monoclinic BaCuInF$_7$ (space group #15), neutral fluorine vacancy, 8f position, fractional coordinates 0.12, 0.38, 0.01, fluorine-rich environment
functional: r²SCAN
formation energy before relaxation: 4.57 eV

InGaZnO4 (space group P2/m), Hf on In's site next to a vacancy of Ga, an ordered alloy
functional: HSE06
remark: the host may rearrange around Hf_In–v_Ga(+1); Hf_In–v_Ga can rearrange into a lower defect
metastable transition level ε(+/0) measured from the VBM: 1.50 eV
metastable transition level ε(+/0) measured down from the CBM: 1.48 eV

C8H8Br2CoN2S2 (space group C2/c), (10-1) surface, ending in Br over 2 H
functional: r2SCAN+rVV10
directionally averaged tensile surface stress: 0.1 N/m

PtIn6Ge2O9 (space group Fm-3m), interstitial O
functional: r2SCAN with HSE06 band edges
transition level ε(3+/2+) measured from the VBM: 0.22 eV
transition level ε(3+/2+) measured down from the CBM: 2.33 eV
transition level ε(2+/+) measured from the VBM: 0.76 eV
transition level ε(2+/+) measured down from the CBM: 1.79 eV
transition level ε(+/0) measured from the VBM: 0.85 eV
transition level ε(+/0) measured down from the CBM: 1.69 eV